Simulation summary

| formula | symmetry | case | functional | remark | result |
|---|---|---|---|---|---|
| Sc2TeSe | P-6m2, No. 187 | (11-20) facet, d_slab = 9.7 Å | v2-sregTM | - | work function 3.41 eV |
| CuSrO6I | P312, No. 149 | - | DFT-PBEsol | doubtful | hole mass (harmonic mean over directions) 3.802 m_e |
| GaIn2Pt5 | Pbam, No. 55 | - | r²SCAN+rVV10 | doubtful: it includes the strain energy of another functional's geometry | formation energy -0.54 eV/atom |
| Ni3Nb | - | thin (001)-oriented layer, approx. thickness 14 Å, Ta instead of the outermost Nb | DFT-HSE06 | - | computed band gap 0.00 eV |
| AuYCaGe | F-43m, No. 216 | (1 1 0) facet, d_slab = 5.0 Å | PET-OMAD-S (machine-learned potential) | - | surface energy 0.72 J/m2 |
| GaPt2Ti3 | P4/mmm, No. 123 | germanium atom occupying a gallium lattice site (Ge_Ga), 1 in every 4 substituted | vdW-DF2 | doubtful: it includes the strain energy of another functional's geometry | substitution energy 0.12 eV |
| SnMnLi2Se4 | I-4, No. 82 | - | DFT-PBEsol | - | largest spin moment on one atom 4.134 μB |
| SnCaBaP2 | Cmc21, No. 36 | - | DFT-PBEsol | doubtful | mean electron effective mass 0.30 m_e |